Calculated properties

Q: What does hybrid DFT (HSE06) give for a Ga atom (bonded to 4 N at 1.85 to 1.99 Å; 2.5 Å from the defect's centre; 1.6 Å into the GaN from the interface at the N face (000-1) of GaN) at a Si dangling bond (backed by three N) (charge +1; 0.6 Å into the amorphous Si3N4 from the interface at the N face (000-1) of GaN) in a stack of Si3N4 on polar-face GaN (remark: one small model of the interface)?
A: The ground-state IAO charge of Ga is 0.84 e.

Task: estimate the hybrid DFT (HSE06) result for a Ga atom (bonded to 4 Sb at 2.63 to 2.67 Å; 6.7 Å into the GaSb from the interface) in a stack of Al2O3 on Ga-terminated GaSb(001) (remark: one small model of the interface).
Answer: ground-state IAO charge of Ga -0.20 e

Task: estimate the hybrid DFT (HSE06) result for a Ga atom (bonded to 1 H at 1.70 Å and 4 O at 1.88 to 1.95 Å; bonded to the added H; 0.8 Å into the amorphous InGaZnO4 from the interface) at an O vacancy with added 2 H (charge +2; 1.7 Å into the amorphous InGaZnO4 from the interface) in a stack of amorphous Al2O3 on amorphous InGaZnO4 (remark: one small model of the interface).
Answer: ground-state IAO charge of Ga 0.96 e

Task: estimate the hybrid DFT (HSE06) result for a Ga atom (bonded to 4 O at 1.81 to 1.97 Å; 2.7 Å from the defect's centre; 3.0 Å into the amorphous InGaZnO4 from the interface) at an O vacancy with added Cl (charge +1; 2.5 Å into the amorphous InGaZnO4 from the interface) in a stack of all-amorphous SiO2-on-InGaZnO4 stack (remark: one small model of the interface; includes a wider rearrangement of the stack).
Answer: ground-state IAO charge of Ga 1.03 e

Task: estimate the hybrid DFT (HSE06) result for a Ga atom (bonded to 1 O at 1.83 Å and 2 As at 2.45 to 2.47 Å; 3.2 Å from the defect's centre; 0.6 Å into the In0.5Ga0.5As from the interface) at an O vacancy (charge 0; 0.8 Å into the amorphous Al2O3 from the interface) in a stack of Al2O3 on the cation-terminated In0.5Ga0.5As(001) surface (remark: one small model of the interface; the alloy is an ordered stand-in; atoms move off their sites).
Answer: ground-state IAO charge of Ga 0.59 e

Task: estimate the hybrid DFT (HSE06) result for a Ga atom (bonded to 3 N at 1.86 to 1.88 Å; 2.0 Å from the defect's centre; 4.1 Å into the GaN from the interface at the Ga face (0001) of GaN) at interstitial H (charge +1; 2.2 Å into the GaN from the interface at the Ga face (0001) of GaN) in a stack of Al2O3 on (0001)-oriented GaN (remark: one small model of the interface; the glass has partly ordered).
Answer: ground-state IAO charge of Ga 0.88 e